Calculated properties

P2Pt3 in C2/c
functional: r2SCAN
ħω_p: 3.25 eV
rms electron group velocity at E_F: 5.09 ×10⁵ m/s
ρ_0λ product: 24.7 ×10⁻¹⁶ Ω m²
minimum plasma frequency: 3.00 eV
maximum plasma frequency: 3.42 eV
figure of merit ρλ along the optimal transport axis: 22.4 ×10⁻¹⁶ Ω m²

K2PtSTe in Imm2
functional: r2SCAN+rVV10
nearest-neighbour bond length d(Pt–S): 2.41 Å
nearest-neighbour bond length d(Pt–Te): 2.61 Å
nearest-neighbour bond length d(K–S): 3.26 Å